Simulation summary

We ran HSE06 on r2SCAN geometries on an O atom (bonded to 2 In and 1 Ga; 2.71 Å from the defect) at an O vacancy holding one H (charge -1; as H on metal; the missing O was bonded to 2 In and 1 Zn; nearest metals Zn at 1.4 Å, Ga at 1.5 Å, In at 2.4 Å, Zn at 2.9 Å and Zn at 3.5 Å) in amorphous InGaZnO4 cooled from the melt at 3 K/ps (remark: such values missed their lab check; a learned potential made the glass; metals trap two of the electrons, and in HSE06 such forms are almost never as stable as charge +1) and found that its ¹⁷O quadrupolar coupling constant C_Q is 6.11 MHz.